Simulation summary

transition-state theory on rev-vdW-DF2//r²SCAN+rVV10 gives the reaction F* + HfCl4 → Cl* + HfFCl3 at a full inhibitor layer of (dimethylamino)trimethylsilane (bound by SiMe3(NMe2) → SiMe3(NMe2)*; 0.9 per nm²) on a-Al₂O₃ (F coverage: 7.2 nm⁻²) (1.11 nm² cell, gas at 10 Pa) (remark: not checked against measurements; from a constrained structure, not a true saddle; one patch of a glass that a learned potential made; the slab has a lower form; with estimated vibrations) an activation energy for reaction out of the adsorbed state from the Arrhenius equation at 250 °C of 0.69 eV, a log10 of the first-order rate constant for reaction of the adsorbed species, in s⁻¹, at 250 °C of 6.5, a log10(k_rev/s⁻¹) at 250 °C of 6.6 and a log10 γ (γ = reaction probability per collision) at 250 °C of -0.9.
transition-state theory on optB88-vdW//r²SCAN+rVV10 gives the reaction Ru(EtCp)* + H2 → RuH(EtCp)* + H* (with that H on an atom that held the fragment) on Cu2O(100) with 5.6 bridging OH per nm² (a model of copper's native oxide), carrying the product of O-H* + Ru(EtCp)(dmpd) → O-Ru(EtCp)* + Hdmpd (1.43 nm² cell, gas at 10 Pa) (remark: not checked against measurements; the precursor's own reaction is doubtful) an activation energy for reaction out of the adsorbed state from the Arrhenius equation at 250 °C of 1.01 eV, a log10 of the first-order rate constant for reaction of the adsorbed species, in s⁻¹, at 250 °C of 1.1, a log10(k_rev/s⁻¹) at 250 °C of 4.8 and a log10 of the forward turnover frequency in s⁻¹ at 250 °C, neglecting the reverse reaction of -6.5.